We ran optB86b-vdW on r²SCAN geometries on Cu migration by the vacancy mechanism in MoN [Pnma] (on Mo's site, paired with a vacancy of Mo, axes b < c < a) (remark: not checked against measurements; the perfect host can distort, which makes this less sure; a structure wasn't relaxed in its final electronic state; activation energies built on it missed their lab check) and found that its activation energy for migration in the [010] direction is 2.71 eV, its upper bound on E_m for in-plane migration in (100) is 2.97 eV, its upper-bound activation energy for migration in three dimensions is 3.23 eV and its highest transition-state energy among the impurity hops, referenced to the ground-state impurity–vacancy complex is 2.71 eV.

When Agᵢ migration in WSi₂ (tungsten disilicide) [I4/mmm] is calculated with r2SCAN meta-GGA (remark: not checked against measurements), the migration energy in the (001) plane is 2.73 eV and the upper-bound activation energy for migration in three dimensions is 3.38 eV.

We ran RPBE on r²SCAN geometries on Coᵢ migration in TiAlN₂ [I4₁/amd] (atomically ordered alloy) (remark: not checked against measurements) and found that its activation energy for migration in the [100] direction is 1.12 eV, its E_m (3D) is 1.35 eV and its formation energy of the highest transition state for Co migration, referenced to bulk Co is 6.90 eV.

We ran r2SCAN meta-GGA on Naᵢ migration in alpha-aluminium oxide [R-3c] (path: the lowest for long-range travel within one plane, charge +1) (remark: not checked against measurements) and found that its activation barrier for hopping is 2.68 eV, its volume of migration, defined as +∂E_m/∂p is 5.6 Å^3, its slope of migration energy vs. tensile biaxial strain in the (001) plane is -51 meV/%, its lower limit over orientations of the slope of hopping barrier versus tensile strain, uniaxial loading along [100] is -63 meV/% and its max. dE_m/dε over orientations (uniaxial stress ∥ [100], tensile ε > 0) is 11 meV/%.

We ran r2SCAN meta-GGA on rhenium–aluminum divacancy in Re₂Al [I4/mmm] (remark: this method missed its lab check on diffusion in compounds; a lower path may exist; uses lower magnetic states in which it wasn't relaxed) and found that its basal-plane migration energy is 2.23 eV, its activation energy for diffusion in the basal plane (formation + migration), stoichiometric crystal at 300 °C is 7.65 eV, its activation energy for migration along [001] is 4.58 eV, its E_a of diffusion along [001], formation energy included, stoichiometric material at 300 °C is 10.00 eV and its activation energy for c-axis migration, measured from the lowest-lying metastable configuration on the path is 4.42 eV.

We ran GGA-PBEsol on the Rh adatom on Rh-terminated Pnma Rh2Si(100) (unreconstructed surface, lowest-energy termination) (remark: the same calculation in r2SCAN missed its lab check on pure metals' adatoms) and found that its migration energy barrier in the [010] direction is 1.19 eV and its E_a of diffusion ∥ [010], formation energy included, stoichiometric crystal at 300 °C is 1.75 eV.

We ran r2SCAN meta-GGA on diffusion of the Ni self-interstitial along the (110) twin boundary in MnP-type NiSi (remark: not checked against measurements) and found that its energy barrier to migration along [001] is 1.28 eV.

When vacancy-mediated tungsten diffusion in Hf (hafnium) [P6₃/mmc] (occupying the Hf lattice site, associated with a missing Hf atom) is calculated with PBEsol on r²SCAN geometries (remark: not checked against measurements), the migration energy in the (001) plane is 0.85 eV, the upper-bound activation energy for migration in three dimensions is 1.00 eV, the highest transition-state energy among the impurity hops, referenced to the ground-state impurity–vacancy complex is 0.85 eV and the E_b(solute–vacancy), with E_b > 0 for attraction is 0.13 eV.

We ran r2SCAN meta-GGA on Crᵢ migration in diamond (carbon) (path: the lowest for long-range travel, charge 0) and found that its activation barrier for hopping is 3.21 eV.

We ran r2SCAN meta-GGA on vacancy-mediated rhodium diffusion in NiAl (nickel monoaluminide) [Pm-3m] (occupying the Ni lattice site, associated with a missing Ni atom) (remark: not checked against measurements; activation energies built on it missed their lab check) and found that its E_m (3D) is 3.18 eV and its highest transition-state energy among the impurity hops, referenced to the ground-state impurity–vacancy complex is 3.18 eV.

When a vacant Sc site on the Sc/Si-terminated (010) facet of ScSi (structure type CrB) (unreconstructed surface, lowest-energy termination) is calculated with r2SCAN meta-GGA (remark: this method missed its lab check on pure metals' adatoms; uses lower magnetic states in which it wasn't relaxed), the migration energy barrier in the [001] direction is 2.98 eV, the E_a of diffusion ∥ [001], formation energy included, stoichiometric crystal at 300 °C is 3.59 eV, the migration energy perpendicular to [001] is 3.15 eV and the diffusion activation energy Q = E_f + E_m across [001], stoichiometric crystal at 300 °C is 3.77 eV.

When diffusion of the pair of substitutional O and a vacancy on N sites along the Σ3 (111)[1-10] symmetric tilt grain boundary in rock-salt TiN is calculated with GGA-PBEsol (remark: not checked against measurements), the energy barrier to migration along [1-10] is 3.15 eV, the energy barrier to migration along [11-2] is 3.15 eV, the migration barrier along the easiest direction, referenced to bulk is -0.21 eV and the migration barrier in the easiest direction minus the bulk's, plus the segregation energy is -0.38 eV.

We ran RPBE on r²SCAN geometries on Niᵢ migration in Nb₂N (diniobium nitride) [P-31m] (remark: not checked against measurements) and found that its migration energy in the (001) plane is 1.44 eV, its E_m (3D) is 2.41 eV and its formation energy of the highest transition state for Ni migration, referenced to bulk Ni is 4.59 eV.

We ran optB86b-vdW on r²SCAN geometries on Cuᵢ migration in W (tungsten) [Pm-3n] (remark: not checked against measurements; activation energies built on it missed their lab check) and found that its E_m (3D) is 0.55 eV.

When Co migration by the interstitial mechanism in Ti [P63/mmc] is calculated with PBEsol on r²SCAN geometries (remark: not checked against measurements; a lower path may be missing; activation energies built on it missed their lab check), the activation energy for migration in the [001] direction is 0.08 eV and the upper-bound activation energy for migration in three dimensions is 0.11 eV.

When a single Ti adatom on the Si/Ti-terminated surface of the FeB-type TiSi(001) slab (unreconstructed surface, lowest-energy termination) is calculated with RPBE (remark: the same calculation in r2SCAN missed its lab check on pure metals' adatoms; its lowest form is Ti on Si's site plus Si adatom; uses lower magnetic states in which it wasn't relaxed; this ideal face wouldn't be stable in equilibrium), the migration energy barrier in the [010] direction is 0.50 eV, the E_a of diffusion ∥ [010], formation energy included, stoichiometric crystal at 300 °C is 1.94 eV and the E_m along [010] (from the lowest metastable state on the path) is 0.24 eV.